First-principles data

freestanding (100)-oriented film of rocksalt GaN (Fm-3m, 4 cation layers thick), bare
functional: r²SCAN on r²SCAN+rVV10 geometries
remark: not checked against measurements
surface energy γ (mean of both faces): 1.09 J m⁻²
formation energy E_f with respect to bulk wurtzite (P63mc): 1232.1 meV per cation
energy of the crystal that it was cut from relative to the bulk wurtzite (P63mc) phase: 929.5 meV per cation
absolute vacuum-level difference between the two surfaces: 0.00 eV